monoclinic indium(II) selenide (space group C2/m) by LDA → calculated minimum direct energy gap 0.877 eV; vs measured: InSe (rhombohedral, R3m): smallest direct gap = 1.35 eV
monoclinic ordered LiCl0.75Br0.25 (space group C2/m), +3% biaxial strain in the (001) plane by GW (G₀W₀@PBEsol) → calculated minimum direct energy gap 7.863 eV
trigonal Al5As3GaP3 (space group P3m1) by PBEsol → calculated minimum direct energy gap 1.484 eV
orthorhombic ordered Ge0.5Si0.5O2 (space group Cmmm), +2.4% uniaxial strain along [001], other dimensions held by PBE0@PBE → calculated minimum direct energy gap 5.413 eV